DFT results

Task: estimate the MACE-MPA-0 (machine-learned potential) result for Ba3LaMg10Si6 (I4mm).
Answer: volume 24.8 Å³ per atom

Q: What does r²SCAN give for Sc4Nb4BiAs3 (#38)?
A: The volume is 19.4 Å³ per atom.